Computed values

## monoclinic Cu2Nb8O21 (C2/m, #12)
r2SCAN results
energy offset between the first and second valence bands: 0.00 eV

## trigonal Ba3O9Ru2Sc (P-3m1, #164)
r2SCAN results
d(log moment)/d(log volume): 0.15
incompressibility K: 167 GPa

## rhombohedral AmGeO (R-3m, #166)
r2SCAN results
effective mass of conduction electrons within the a–b plane: 2.0 mₑ
effective electron mass in the c direction: 1.6 mₑ

## orthorhombic In5IrLaPt (Imm2, #44)
r2SCAN results
bulk modulus B: 91 GPa

## monoclinic ordered Zr0.5Ti0.5NiSn (Pm, #6)
r2SCAN results
elastic constant C44: 71.1 GPa
elastic constant C55: 71.6 GPa
elastic constant C66: 87.0 GPa
elastic constant C15: 0.1 GPa
elastic constant C25: 0.0 GPa
elastic constant C35: -0.1 GPa

## tetragonal AlH4I4N (I41/a, #88)
r2SCAN+rVV10 results
N–H nearest-neighbor distance: 1.03 angstrom
Al–I nearest-neighbor distance: 2.55 angstrom

## trigonal ordered W0.75Mo0.25Te0.5SeS0.5 (P3m1, #156)
r2SCAN+rVV10 results
L* value: 70
redness (a*): 0.00
color parameter b*: -3
C* (CIELAB color): 3

## orthorhombic CuNSr (Pnma, #62)
r2SCAN results
avg. Bader vol. (Sr): 18.6 Å^3
avg. Bader vol. (Cu): 18.7 Å^3
avg. Bader vol. (N): 15.9 Å^3

## Ni2BiAs (Pbcm)
r2SCAN results
ε1 at 633 nm: -9.7
ε″(633 nm): 16

## tetragonal Ga4IrPt3Sr2 (P-4m2, #115)
r2SCAN results
atomic volume: 19.4 Å3/atom

## triclinic C14H20Cl4N2O4U (P-1, #2)
r2SCAN+rVV10 results
bulk modulus divided by modulus of rigidity: 2.45
longitudinal sound velocity: 3.23 km s⁻¹
shear sound velocity: 1.66 km s⁻¹
mean sound velocity vm: 1.86 km s⁻¹
Debye temperature (ΘD): 250 K
κL,min: 0.74 W m⁻¹ K⁻¹

## Fe2SnCl6 (C2/m)
r2SCAN+U results
E_f: -1.16 eV/atom

## monoclinic HKPSe3 (C2/m, #12)
HSE06 results
calculated min. direct gap: 1.94 eV
calculated Eg^SOC: 1.82 eV

## orthorhombic Ir2Si3Zr3 (Cmcm, #63)
r2SCAN results
4d-projected local density of states at the Fermi level per eV per zirconium atom: 0.94
5d-projected local density of states at the Fermi level per eV per iridium atom: 0.54
3p-projected local density of states at the Fermi level per eV per silicon atom: 0.17

## monoclinic FePuRbS3 (P21/m, #11)
r2SCAN+rVV10 results
3d-projected local density of states at the Fermi level per eV per iron atom: 0.46
6d-projected local density of states at the Fermi level per eV per plutonium atom: 0.040
5f-projected local density of states at the Fermi level per eV per plutonium atom: 0.095
3p-projected local density of states at the Fermi level per eV per sulfur atom: 0.022

## Ba2CaPt4Sb3 (P-4m2)
r2SCAN+rVV10 results
imaginary part of the dielectric constant due to interband transitions at 0.5 eV: 30
imaginary part of the dielectric constant due to interband transitions at 0.75 eV: 26
imaginary part of the dielectric constant due to interband transitions at 1 eV: 21
imaginary part of the dielectric constant due to interband transitions at 1.25 eV: 17
imaginary part of the dielectric constant due to interband transitions at 1.5 eV: 14
imaginary part of the dielectric constant due to interband transitions at 2 eV: 13

## CaLaAg (P-62m)
r2SCAN results
on-site magnetic moment m_Ca: 0.06 Bohr magnetons
on-site magnetic moment m_La: 0.26 Bohr magnetons

## tetragonal Br5Cl2Ge2Rb3 (I4/mmm, #139)
r2SCAN+rVV10 results
Ge–Cl nearest-neighbor distance: 2.55 angstrom
Ge–Br nearest-neighbor distance: 2.72 angstrom
Rb–Cl nearest-neighbor distance: 3.20 angstrom
Rb–Br nearest-neighbor distance: 3.52 angstrom

## orthorhombic MnMoO6Te (P21212, #18)
r2SCAN+U+rVV10 results
maximum integrated spin magnetization within an atomic sphere: 4.20 Bohr magnetons
mean spin splitting ⟨ΔEs⟩ of the filled bands (topmost 1 eV): 0.028 eV
splitting between spin-up and spin-down bands averaged over the bottom 1 eV of empty states: 0.012 eV
energy difference E_non-AM − EAM between the most stable non-altermagnetic and altermagnetic orders: 0.0 meV per magnetic atom

## C14H18Cl2N6O6 (P-1)
r2SCAN+rVV10 shifted to the HSE06 gap results
RI at 589 nm (vibration direction 52° from a): 1.49
refractive index n for 589 nm light polarised at 39° to the c axis: 1.86
n(589 nm) at 31° from the b axis: 1.86

## orthorhombic Cu5GePd6 (Cmmm, #65)
r2SCAN results
unscreened free-electron (Drude) plasma energy: 4.52 eV
smallest eigenvalue of the unscreened plasma frequency tensor: 4.34 eV
−ε1/ε2 at 633 nm: 0.52
opaque-surface solar absorptance α_sol: 36 %
fraction of daylight transmitted by a 10-nm-thick film: 28 %
width of the hyperbolic region: 0.00 eV

## tetragonal Ge4Ni3RhY2 (P-4m2, #115)
r2SCAN results
bulk modulus B: 138 GPa

## NaPt(SO4)2 (C2/m)
r2SCAN results
energy above the hull (EAH): 26 meV per atom
crystal binding energy relative to isolated atoms: 4.25 eV/atom
D_calc: 4.42 g/cc
formation enthalpy with spin-orbit coupling: -1.304 eV/atom

## orthorhombic MoPdPt (Pmmm, #47)
r2SCAN results
imaginary part of the dielectric constant due to interband transitions at 0.5 eV: 60
imaginary part of the dielectric constant due to interband transitions at 0.75 eV: 45
imaginary part of the dielectric constant due to interband transitions at 1 eV: 54
imaginary part of the dielectric constant due to interband transitions at 1.25 eV: 42
imaginary part of the dielectric constant due to interband transitions at 1.5 eV: 34
imaginary part of the dielectric constant due to interband transitions at 2 eV: 34

## tetragonal CdClF2Rb (P4mm, #99)
r2SCAN shifted to the HSE06 gap results
refractive index n (λ → ∞): 1.56
optical permittivity ε_opt: 2.42
n at 589 nm: 1.57
long-wavelength Δn: 0.048
birefringence at 589 nm: 0.053
Vd: 49

## tetragonal Br4I2K2Pt (I4/mmm, #139)
r2SCAN+rVV10 results
energy above the hull (EAH): 21 meV per atom
crystal binding energy relative to isolated atoms: 2.91 eV/atom
D_calc: 4.79 g/cc
formation enthalpy with spin-orbit coupling: -1.033 eV/atom

## tetragonal AlMnMo (I4mm, #107)
r2SCAN results
Mo–Mn nearest-neighbor distance: 2.61 angstrom
Mn–Al nearest-neighbor distance: 2.67 angstrom

## trigonal CrH8Mg2Sr (P-3m1, #164)
r2SCAN results
unscreened free-electron (Drude) plasma energy: 1.50 eV
smallest eigenvalue of the unscreened plasma frequency tensor: 0.60 eV
lowest plasmon energy: 1.26 eV
optical transparency window width ΔE above the plasmon: 1.58 eV
opaque-surface solar absorptance α_sol: 80 %
fraction of daylight transmitted by a 10-nm-thick film: 93 %

## La2CuMnO6 (C2/m)
r2SCAN+U results
pressure coefficient of the band gap dE_g/dP: -37.8 meV/GPa
calculated bandgap volume deformation potential αV: 5.80 eV
calculated slope of the minimum direct gap vs. ln(V/V0): 5.06 eV
d(log moment)/d(log volume): 0.17
incompressibility K: 153 GPa

## Pr5Si3N9 (Cmce)
r2SCAN results
a-axis hole effective mass: 0.64 mₑ
effective hole mass parallel to b: 1.3 mₑ
c-axis hole effective mass: 5.8 mₑ

## TiPd3Au2 (Cmmm)
r2SCAN results
elastic constant C11: 230 GPa
elastic constant C12: 137 GPa
elastic constant C13: 157 GPa
elastic constant C22: 238 GPa
elastic constant C23: 148 GPa
elastic constant C33: 243 GPa

## Y4InGa3 (Pmm2)
r2SCAN results
indium electric field gradient (Vzz): 6.59 ×10²¹ V/m²
ηQ(In): 0.89
size of the In NMR quadrupolar coupling CQ: 123 MHz
highest zero-field quadrupole resonance frequency of the In nuclei: 19.1 MHz